Calculated properties

Calculations on tetragonal PbHf3O8 (space group P-4m2) with HSE06 yield a net magnetization of 0.00 μB/atom.

With r²SCAN+rVV10, we obtain for cubic CaHfF6 (space group Fm-3m) a net magnetization of 0.00 μB/atom.

With r²SCAN, we obtain for cubic Cs2Sn2S3 (space group I2_13) a net magnetization of 0.00 μB/atom.

Calculations on orthorhombic CaPtSn2O6 (space group Cmmm) with r²SCAN yield a net magnetization of 0.00 μB/atom.